Computed values

Within DFT-PBEsol, Rb4KAgTe2H2 (space group I4/mmm) (remark: doubtful: the cell and its end members may not have kept one structure) is found to have an energy relative to the composition-weighted average of Rb2KTeH and Rb2AgTeH in their P4/mmm forms of -34.02 meV per atom.